First-principles data

With r²SCAN, we obtain for carbon-site titanium in 4H-SiC (4H polytype, hexagonal (h) C site, charge +2, Ti relaxed off the site, like an interstitial beside a vacancy) a smallest eigenvalue of the on-site force-constant matrix of Ti of 20.1 eV/Å², a Ti self-force constant in the principal direction of intermediate stiffness of 28.0 eV/Å² and a largest eigenvalue of the on-site force-constant matrix of Ti of 32.0 eV/Å².